Calculated properties

| Formula | System | Method | Remark | Result |
|---|---|---|---|---|
| amorphous In-Ga mixed oxide with a molar In-to-Ga ratio of 3:1 | O atom (bonded to 2 In and 1 Ga; 3.58 Å from the defect) at interstitial H (charge -1; as H on metal; nearest metals In at 1.8 Å, In at 2.0 Å, Ga at 2.9 Å, In at 3.1 Å and In at 3.3 Å) | DFT-r2SCAN | not checked against measurements; a learned potential made the glass; usually not the lowest form at this charge; without the cell's charged background, about 0.2 eV higher per unit of positive charge; with the core hole its sign may differ | initial-state O 1s binding energy relative to the average for oxygen in the defect-free film -0.34 eV; initial-state O 1s core-level binding energy shift relative to the same atom in the defect-free structure -0.01 eV |
| Si₂Ge≡Ge• centre near the SiO2/relaxed Si0.5Ge0.5(001) interface | 0.5 Å into the Si0.5Ge0.5 from interface 2, total charge 0, reaction: Ge-H + H′2 → Ge-H′ + HH′ | DFT-r2SCAN | one path at one site in one model; the same calculation in HSE06 missed its lab check | reactant-state energy measured from the neutral passivated site and a gas-phase H2 molecule at infinite separation 0.26 eV; energy of the activated complex (ref. charge-neutral passivated site alone and free H2) 2.42 eV; energy of the reaction end point, taking the isolated charge-neutral passivated site plus H2(g) as zero 0.26 eV |